Relaxed structures from a DFT study of Sc on Al's site in GaAlSb2 (P-4m2)

They can include metastable forms and reference structures, such as a clean host or a free molecule. Learned potentials proposed many of the starting structures, and made any amorphous part.

A periodic cell (Al11Ga12Sb24Sc, charge -2, net moment 2 μB), relaxed in DD-RSH-CAM:
48
Lattice="-4.3383 -8.6766 -6.1288 4.3383 -8.6766 6.1288 -8.6766 4.3383 6.1288" pbc="T T T"
Al -6.542 -6.526 -3.089
Sc -2.253 -6.474 -3.078
Al -2.16 -10.804 -3.037
Sb -2.192 -13.004 -1.59
Sb -6.453 -4.36 -1.572
Sb -6.473 -8.664 -1.513
Sb -2.137 -8.73 -1.443
Sb -2.124 -4.241 -1.411
Ga -4.322 -13.024 0.01
Ga -8.66 -8.658 0.004
Ga -8.609 -4.343 -0.023
Ga -4.303 -8.71 0.072
Ga 0.031 -8.723 0.061
Ga -4.317 -4.297 0.06
Ga 0.052 -4.268 0.08
Sb -0.172 -15.204 1.382
Sb -0.001 -10.904 1.548
Sb -8.679 -6.499 1.537
Sb -4.339 -6.498 1.54
Sb 0.008 -6.498 1.505
Sb -8.621 -2.176 1.476
Sb -4.376 -10.89 1.568
Sb -4.354 -2.125 1.575
Sb 0.007 -2.103 1.576
Al -2.149 -6.485 3.041
Al 2.157 -6.503 3.047
Al -6.542 -10.865 3.083
Al -2.175 -10.862 3.06
Al 2.158 -10.881 3.079
Al -6.504 -6.509 3.067
Al -6.526 -2.154 3.081
Al -2.169 -2.147 3.091
Sb -2.14 -8.662 4.533
Sb 2.143 -8.686 4.532
Sb -6.496 -13.033 4.591
Sb -6.502 -8.68 4.579
Sb -6.509 -4.341 4.589
Sb -2.159 -4.335 4.59
Sb -6.506 0.015 4.6
Ga -8.705 -8.667 6.078
Ga -4.287 -8.69 6.1
Ga 0.005 -8.676 6.122
Ga -4.335 -4.355 6.132
Sb -4.367 -6.529 7.648
Sb -4.349 -2.17 7.64
Sb -0.044 -6.52 7.654
Al -2.204 -6.508 9.186
Ga -4.368 -4.373 12.196

A periodic cell (Al11Ga12Sb24Sc, charge -4, net moment 2 μB), relaxed in DD-RSH-CAM:
48
Lattice="-4.3383 -8.6766 -6.1288 4.3383 -8.6766 6.1288 -8.6766 4.3383 6.1288" pbc="T T T"
Sc -2.486 -6.391 -3.157
Al -6.529 -6.546 -3.08
Al -2.158 -10.73 -3.024
Sb -2.194 -12.961 -1.621
Sb -6.4 -4.376 -1.589
Sb -6.465 -8.665 -1.497
Sb -2.079 -8.592 -1.517
Sb -2.074 -4.293 -1.391
Ga -8.654 -8.655 0.023
Ga -4.233 -8.722 0.023
Ga -8.542 -4.297 0.029
Ga -4.281 -13.054 0.052
Ga -4.263 -4.289 0.074
Ga 0.066 -4.237 0.155
Sb -0.307 -15.255 1.244
Sb -0.017 -10.945 1.546
Sb -4.328 -6.518 1.516
Sb 0.019 -6.51 1.502
Sb -4.378 -10.889 1.572
Sb -8.682 -6.495 1.558
Sb -8.728 -2.153 1.591
Sb -4.375 -2.114 1.621
Sb 0.001 -2.04 1.609
Al -2.139 -6.486 3.032
Al 2.136 -10.966 3.07
Al -6.526 -10.867 3.095
Al -2.176 -10.883 3.055
Al -6.479 -6.507 3.059
Al 2.156 -6.484 3.053
Al -6.557 -2.12 3.094
Al -2.178 -2.139 3.109
Sb 2.102 -8.724 4.45
Sb -2.139 -8.674 4.521
Sb -6.456 -13.035 4.603
Sb -6.476 -8.675 4.577
Sb -6.484 -4.328 4.572
Sb -2.12 -4.337 4.586
Sb -6.517 0.032 4.628
Ga -8.695 -8.671 6.049
Ga -4.27 -8.728 6.134
Ga 0.014 -8.698 6.124
Ga -4.302 -4.362 6.139
Ga -8.629 -4.403 6.188
Sb -0.066 -6.563 7.688
Sb -4.388 -6.547 7.661
Sb -4.347 -2.167 7.663
Al -2.225 -6.508 9.195
Ga -4.387 -4.43 12.102

A periodic cell (Al11Ga12Sb24Sc, charge -4), relaxed in DD-RSH-CAM:
48
Lattice="-4.3383 -8.6766 -6.1288 4.3383 -8.6766 6.1288 -8.6766 4.3383 6.1288" pbc="T T T"
Al -6.539 -6.545 -3.088
Sc -2.351 -6.413 -3.114
Al -2.185 -10.741 -3.038
Sb -2.205 -12.98 -1.645
Sb -6.416 -4.37 -1.592
Sb -6.44 -8.665 -1.492
Sb -2.11 -8.644 -1.481
Sb -2.103 -4.269 -1.373
Ga -4.291 -13.044 0.028
Ga -8.641 -8.64 0.025
Ga -8.563 -4.325 0.006
Ga -4.238 -8.706 0.101
Ga 0.045 -8.739 0.073
Ga -4.299 -4.288 0.103
Ga 0.086 -4.251 0.135
Sb -0.228 -15.235 1.315
Sb -0.028 -10.943 1.53
Sb 0 -6.508 1.487
Sb -8.688 -2.174 1.526
Sb -4.383 -10.905 1.56
Sb -8.694 -6.485 1.558
Sb -4.353 -6.492 1.552
Sb -4.394 -2.105 1.597
Sb -0.023 -2.053 1.577
Al -2.143 -6.49 3.034
Al 2.127 -10.957 3.068
Al -6.538 -10.863 3.08
Al -2.18 -10.873 3.053
Al -6.507 -6.515 3.084
Al -6.565 -2.146 3.105
Al -2.188 -2.137 3.102
Sb -2.118 -8.668 4.508
Sb 2.134 -8.721 4.464
Sb -6.466 -13.03 4.582
Sb -6.485 -8.69 4.587
Sb -6.492 -4.343 4.591
Sb -2.135 -4.341 4.578
Sb -6.496 0.028 4.606
Ga -8.717 -8.681 6.056
Ga -4.249 -8.711 6.126
Ga 0.036 -8.678 6.123
Ga -4.306 -4.364 6.147
Sb -4.346 -2.164 7.633
Sb -4.394 -6.538 7.657
Sb -0.06 -6.537 7.668
Al -2.222 -6.505 9.186
Al -6.524 -2.163 9.159
Ga -4.369 -4.393 12.14

A periodic cell (Al11Ga12Sb24Sc, charge -3, net moment 1 μB), relaxed in DD-RSH-CAM:
48
Lattice="-4.3383 -8.6766 -6.1288 4.3383 -8.6766 6.1288 -8.6766 4.3383 6.1288" pbc="T T T"
Al -6.55 -6.53 -3.091
Sc -2.299 -6.463 -3.069
Al -2.171 -10.798 -3.041
Sb -2.191 -13.001 -1.603
Sb -6.437 -4.36 -1.589
Sb -6.462 -8.663 -1.515
Sb -2.121 -8.722 -1.456
Sb -2.104 -4.239 -1.411
Ga -4.306 -13.029 0.022
Ga -8.649 -8.651 0.009
Ga -8.585 -4.331 -0.011
Ga -4.281 -8.705 0.079
Ga 0.045 -8.731 0.068
Ga -4.3 -4.297 0.065
Sb -0.198 -15.214 1.372
Sb -8.693 -6.496 1.548
Sb 0.003 -6.498 1.504
Sb -8.662 -2.175 1.514
Sb -4.384 -10.887 1.573
Sb -0.016 -10.914 1.555
Sb -4.351 -6.494 1.552
Sb -4.371 -2.122 1.582
Sb -0.009 -2.089 1.583
Al -2.147 -6.482 3.035
Al -6.546 -10.863 3.077
Al -2.18 -10.862 3.055
Al 2.148 -10.891 3.074
Al -6.513 -6.513 3.068
Al -6.539 -2.155 3.08
Al -2.178 -2.145 3.091
Sb -2.133 -8.662 4.517
Sb 2.142 -8.691 4.512
Sb -6.482 -13.031 4.58
Sb -6.493 -8.684 4.575
Sb -6.502 -4.341 4.583
Sb -2.147 -4.335 4.583
Sb -6.498 0.016 4.592
Ga -8.695 -8.672 6.076
Ga -4.27 -8.704 6.111
Ga 0.015 -8.676 6.121
Ga -4.322 -4.365 6.135
Ga -8.602 0.078 6.222
Sb -4.354 -2.171 7.636
Sb -4.382 -6.535 7.657
Sb -0.061 -6.527 7.664
Al -2.215 -6.506 9.184
Al -6.519 -2.162 9.166
Ga -4.357 -4.374 12.18
